First-principles data

HISS run on Co2Pt, (001) film, about 11 Å thick, with Fe for the outermost Co (remark: doubtful: the cells may be in different spin or electronic states, so their differences needn't come from the stated change) finished: vacuum work function = 4.9 eV
HSE06 run on Ti-Cu-Al compound TiCu2Al (space group P63/mmc, No. 194) finished: electronic density of states near the Fermi level (within about 0.2 eV) = 0.301 states/eV per atom
PBEsol run on NiAs-type ScTe (space group P63/mmc, No. 194) finished: unit cell dimension a = 4.029 Å, lattice constant c = 6.980 Å [experiment: a = 4.122, c = 6.735 Å (NiAs type)]
PBEsol run on inverse perovskite Ca3SnO, Se_O defect, 1-in-7 replacement finished: substitutional energy = 3.9 eV